At the PBEsol + Boltzmann transport with a constant mean free path level, Y5Ir2 (C2/c) (r2SCAN structure, axes b < c < a) (remark: not checked against measurements) shows a transverse orbital magnetoresistance Δρ/ρ at Bλ = 100 T nm (averaged over three axes) of 5.7 %, a transverse orbital magnetoresistance Δρ/ρ at Bλ = 1000 T nm (averaged over three axes) of 110 %, a longitudinal Lorentz-force magnetoresistance Δρ/ρ_0 (three-axis mean, B × mean free path = 100 T nm) of 3.0 % and a longitudinal Lorentz-force magnetoresistance Δρ/ρ_0 (three-axis mean, B × mean free path = 1000 T nm) of 43 %.